Computed values

Rb3RhF6 (space group P-1), neutral vacancy on the Rb sublattice (6-fold site), calculated in a cell of 30 atoms; DD-RSH-CAM (remark: doubtful); calculated largest energy gap near the Fermi level 3.942 eV